Simulation summary

Q: What does r2SCAN give for Er2NiRuSn2SiTe (P4/nmm)?
A: The E_form is -0.9 eV per atom.

Task: estimate the r2SCAN result for the (110) surface of Bi3TaO7 (C2221).
Answer: IP 4.4 eV

In the lab, SiO2 (P3121) shows a density of 2.65 g/cm³ (α-quartz (low quartz)) and a cohesive energy of 1857 kJ/mol (α-quartz, 298 K, atomisation enthalpy at 25 °C).
Task: estimate the r2SCAN result for alpha-quartz silica.
Answer: calculated density 2.63 g/cc, energy above the convex hull of competing phases -390 meV atom⁻¹ and cohesive energy (E_coh) 6.47 eV per atom

Task: estimate the r2SCAN result for Y2Ir2Se (I4/mmm).
Answer: total magnetic moment per atom 0.0 μ_B/atom